First-principles data

| Formula | Symmetry | System | Theory | Remark | Result | experiment |
|---|---|---|---|---|---|---|
| tetragonal CsNaBa4Ta6O20 | P4mm | - | r2SCAN+rVV10 | - | cell volume per atom 15.3 Å^3/atom | - |
| orthorhombic Fe2Ni6P | Cmmm | - | DFT-LDA | - | crystal density 8.63 g/cc; density of states at the Fermi level 0.65 per eV per atom | - |
| hexagonal TaC | P6_3/mmc | - | DFT (r2SCAN) | - | bulk modulus K 339 GPa | TaC (Fm-3m): bulk modulus 330 GPa |
| tetragonal TaNiPd2 | I4/mmm | - | DFT-LDA | - | shear modulus of elasticity 108 GPa; E 284 GPa | - |
| monoclinic PtGe3O8 | P2 | - | DFT (r2SCAN) | - | shear modulus of elasticity 139 GPa; E 353 GPa | - |
| tetragonal AcCuSb2(101) | P4/nmm | - | r2SCAN+rVV10 | - | WF 4.24 eV | - |
| rhombohedral MnFe4NiAl4 | R3m | - | DFT (r2SCAN) | - | largest local moment 3.31 Bohr magnetons; J_s 1.22 T; unsigned degree of spin polarisation at E_F 50 %; energy by which FM order is favored over the best competing order 13 meV per magnetic atom | - |
| Hf10Ta6C15 | Im-3m | - | DFT (r2SCAN) | - | formation enthalpy -0.96 eV per atom | - |
| monoclinic Ca3CoAs4O14 | C2 | - | r2SCAN+U | - | cell volume per atom 13.6 Å^3/atom | - |
| BaBi2O6 | P-31m | - | DFT (r2SCAN) | - | bulk modulus K 77 GPa | - |
| orthorhombic Ni3(Se2O7)(SeO4)2 | Cmcm | - | r2SCAN+U+rVV10 | the magnetic order is undecided | total magnetic moment per atom 0.09 μ_B/atom | - |
| tetragonal Sc4NbGe3 | I4/mcm | - | DFT-LDA | - | mean E_vac for a set of vacancies 1.94 eV | - |
| tetragonal SrCu2(BO3)2 | I-42m | - | DFT (r2SCAN) | - | ⟨γ⟩_Wulff 0.57 J/m^2; proportion of the equilibrium particle surface occupied by the dominant facet type 92 %; flatness of the Wulff polyhedron 1.92; elongation of the Wulff shape 1; sphericity Ψ of the equilibrium particle shape 0.79; 5 nm particle formation energy -2.039 eV per atom | - |
| orthorhombic Sc2Hf3Ge4 | Pnma | - | DFT (r2SCAN) | the magnetic order is undecided | total magnetic moment per atom 0.10 μ_B/atom | - |
| monoclinic Mg3Ga3N5 | P2/m | - | hybrid DFT (HSE06) | - | calculated minimum direct energy gap 2.37 eV; crystal density 4.51 g/cc | - |
| monoclinic MgMo2O7 | C2/c | - | DFT (r2SCAN) | - | formation enthalpy -2.28 eV per atom | - |
| orthorhombic RbNbSe2 | Pnma | - | DD-r2SCANH with spin-orbit coupling | - | E_g^dir − E_g (DD-r2SCANH) 0.01 eV | - |
| orthorhombic CsCaNdTe3 | Pmmn | - | hybrid DFT (HSE06) | 4f levels left out | calculated minimum direct energy gap 1.85 eV; calculated electronic band gap E_g with SOC included 1.58 eV | - |
| trigonal YAl3Se6 | P-31c | - | DFT (r2SCAN) | - | shear modulus of elasticity 7 GPa; E 19 GPa | - |
| tetragonal Hf2OsCd | P4/nmm | - | DFT (r2SCAN) | - | shear modulus of elasticity 62 GPa; E 161 GPa | - |
| cubic HfZrTi6N8 | Fm-3m | - | DFT (r2SCAN) | - | bulk modulus K 285 GPa | - |
| monoclinic LaAc2BiO4Te2 | Cm | - | r2SCAN+rVV10 | - | formation enthalpy -2.73 eV per atom | - |
| tetragonal Cs16Ag7Bi8IrBr48 | I4/m | - | HSEsol | - | crystal density 5.12 g/cc | - |
| MnTi2O6 | Cmmm | - | DFT (r2SCAN) | - | shear modulus of elasticity 122 GPa; E 312 GPa | - |
| cubic Ca4Pb4FeAl3V4O24 | P-43m | - | hybrid DFT (HSE06) | - | largest local moment 3.98 Bohr magnetons; J_s 0.00 T; energy by which FM order is favored over the best competing order -27 meV per magnetic atom | - |
| BaPd2Bi2 | P21/m | (100) surface | r2SCAN+rVV10 | - | specific surface energy 0.79 J/m^2 | - |
| triclinic Mn11GaGe11O33(BO3) | P1 | - | r2SCANh | - | calculated band gap E_g 1.83 eV | - |
| hexagonal CdHf2Zr2N3(0001) | P6_3/mmc | - | DFT (r2SCAN) | - | specific surface energy 1.57 J/m^2 | - |
| triclinic Al2O3 | P-1 | - | DFT (r2SCAN) | - | shear modulus of elasticity 117 GPa; E 293 GPa | Al2O3 (corundum, R-3c): shear modulus 162 GPa; Al2O3 (phase not stated): Young's modulus 400 GPa (platelets) |
| orthorhombic Be2ReO(OH)N2 | Pmn2_1 | - | r2SCAN+rVV10 | - | calculated band gap E_g 1.22 eV | - |
| cubic CrSi63 | P-43m | - | DFT (r2SCAN) | - | total magnetic moment per atom 0.00 μ_B/atom | - |
| hexagonal NaNb3N4 | P6_3/mmc | - | DFT (r2SCAN) | - | formation enthalpy -1.06 eV per atom | - |